Computed values

DD-PBE0 on HSE06 geometries predicts that W(Hf) in o-HfO2 (#29) (charge +1, spin 1/2, about C1 symmetry, nucleus: O with 1 W at 2.06 Å and 3 Hf at 2.16 to 2.30 Å, 2.06 Å from the atom with the most spin) (remark: the electron may be partly the host's own) has a Fermi contact hyperfine coupling a_iso of ¹⁷O of 0.74 MHz, a uniaxial hyperfine constant b of the oxygen-17 nucleus (A∥ = a + 2b) of -4.84 MHz, a ¹⁷O quadrupolar coupling constant C_Q of -2.18 MHz and a spin-up minus spin-down electron count in the atom's Voronoi cell of 0.039 electrons. PBEsol on HSE06 geometries gives Rh on Al's site in α-Al2O3 (R-3c) (charge -1, spin 1/2, about C1 symmetry, nucleus: O with 4 Al at 1.81 to 2.01 Å, 4.27 Å from the atom with the most spin) a Fermi contact hyperfine coupling a_iso of ¹⁷O of -6.01 MHz, a uniaxial hyperfine constant b of the oxygen-17 nucleus (A∥ = a + 2b) of -0.82 MHz and a spin-up minus spin-down electron count in the atom's Voronoi cell of 0.005 electrons.